Calculated properties

PBEsol on HSE06 geometries run on 2H-AlN, titanium-for-aluminum substitution, charge 0, spin 1/2, about Cs symmetry, nucleus: Al with 4 N at 1.88 to 1.90 Å, 3.16 Å from the atom with the most spin, mean of 2 alike (remark: the isotropic part lacks core polarization) finished: isotropic hyperfine parameter a for ²⁷Al = 10.6 MHz, b(²⁷Al) = (A_∥ − A_iso)/2 = 1.14 MHz